Computed values

| formula | symmetry | method | remark | ΔH_mix relative to YPO₄ (I41/amd) and YVO₄ (I41/amd) [meV/atom] |
|---|---|---|---|---|
| Y₂VPO₈ | I-4m2, No. 119 | TPSSh | doubtful: it includes the strain energy of another functional's geometry | 6.966 |